First-principles data

| Formula | Space group | Case | Theory | Remark | Energy relative to the Cmc21 order [meV/atom] |
|---|---|---|---|---|---|
| BaCaHgP2 | No. 1 | P1 configuration, 57% heteroatomic pairs | HSE06 | doubtful: it includes the strain energy of another functional's geometry | 50.21 |